With r2SCAN meta-GGA, we obtain for the neutral V_Zn defect (next to 4 S) in Cd3ZnS3Te (space group P1, No. 1) (supercell of 32 atoms) a mean outward relaxation of the nearest neighbours around the defect of 0.056 Å and a maximum change in position of a host atom of 0.155 Å.
With r2SCAN meta-GGA, we obtain for the neutral V_O defect (site 1 of 8) in CdZnGeO4 (space group Cm, No. 8) (supercell of 28 atoms) a mean outward relaxation of the nearest neighbours around the defect of 0.018 Å and a maximum change in position of a host atom of 0.307 Å.